compound  symmetry  system  theory  result
orthorhombic IrCr2  Cmcm  shear strain of +1.12% between the [100] and [010] directions  r2SCAN+rVV10+SOC  theoretical band gap 0.00 eV
tetragonal Ni3Rh  I4/mmm  -  PBEsol  C12 194.9 GPa; C13 189.6 GPa; C33 335.6 GPa; C44 151.1 GPa; maximum local spin moment 0.714 μ_B; Poisson's ratio (Voigt–Reuss–Hill average) 0.298